DFT results

Calculations on an unsupported 8-cation-layer (101) slab cleaved from ferroelectric o-HfO2 (Pca21) (polar axis c, with 1 × (F⁻ added on the positive face and O replaced by F on the negative face) per 36 Å² cell) with HSE06 on r²SCAN+rVV10 geometries (remark: not checked against measurements; the bare film is only metastable) yield a reaction energy per pair of surface charges added to the bare film, consuming HF and releasing H2O (negative = favorable) of -4.083 eV and a Δ(E_vac − E_VBM) relative to the bare film (bulk VBM, mean of the two faces) of 0.63 eV.